Simulation summary

Compound & Case & Method & Remark & Result \\
\hline
decomposition of chemisorbed or physisorbed CH2CNHC to surface-bound CH2CNC and H on Co/Si-terminated CoSi(100) & - & optB88-vdW//rev-vdW-DF2 & not checked against measurements & surface reaction energy ΔE, each adsorbate in its own cell -0.30 eV \\
α-cristobalite SiO$_2$(101) slab terminated with NH$_2$ at 4.9 groups/nm² & reaction NH2* + BuSH → SBu* + NH3 (BuSH = butanethiol), 1.63 nm² surface unit cell & r²SCAN+rVV10 & not checked against measurements; the gaseous product is hardly bound there; the slab has a lower form; the surface is metastable, as it has a lower form & final-state energy with products adsorbed, relative to reactants at infinite separation 0.04 eV \\
splitting of surface-bound Ti(CH$_3$CH(CH$_3$)O)(NH$_3$) into Ti(NH$_3$) and CH$_3$CH(CH$_3$)O adsorbates on the nitrogen/titanium-terminated (100) face of TiN & - & RPBE//rev-vdW-DF2 & this method puts whole depositions too far uphill & surface reaction energy ΔE, each adsorbate in its own cell 1.10 eV \\
the reaction cyclo[CH2CH2CH2CHCH]* → cyclo[CH2CH2CHCHCH]* + H* on Ru(10-11) & - & optB88-vdW//rev-vdW-DF2 & not checked against measurements & surface reaction energy ΔE, each adsorbate in its own cell -0.34 eV \\
CH$_2$NHC* → CHNHC* + H* on Ir(111) & - & r²SCAN+rVV10//rev-vdW-DF2 & not checked against measurements & surface reaction energy ΔE, each adsorbate in its own cell 0.14 eV \\
bare Cu(111) & reaction [C6H6N]* + TaCl5 → Cl* + [C6H6N]TaCl4 at a full inhibitor layer of aniline (bound by aniline → C6H6N* + ½ H2; 5.4 per nm²), less one molecule per cell,, 1.48 nm² cell & optB88-vdW//r²SCAN+rVV10 & not checked against measurements & energy of the separated products relative to the separated reactants -0.67 eV \\
the reaction SiH(CH3)2* → Si(CH3)2* + H* on W(110) & - & RPBE//rev-vdW-DF2 & not checked against measurements & surface reaction energy ΔE, each adsorbate in its own cell -0.16 eV \\
AlN(0001) with 3/4 ML NH$_2$ and 1/4 ML NH$_3$ on the top-layer Al atoms & reaction N-H* + MoO2(acac)2 → N-MoO2(acac)* + Hacac (MoO2(acac)2 = bis(acetylacetonato)dioxomolybdenum), 1.00 nm² surface unit cell & r²SCAN+rVV10 & not checked against measurements; other bonds change too; the polar slab has an unscreened field & energy of the separated products relative to the separated reactants 0.08 eV \\